HSE06 hybrid DFT gives a Si dangling bond (backed by three N) near the interface of SiO2 on Si3N4 (model 2) (5.4 Å into the amorphous Si3N4 from interface 1) (remark: one site in one model; shallow levels aren't counted; the defect moves or rebonds away from this site) a q(EF = E_VBM), a-Si3N4 of 1 e and a stable charge state with the Fermi level at the conduction band minimum of a-Si3N4 of -1 e.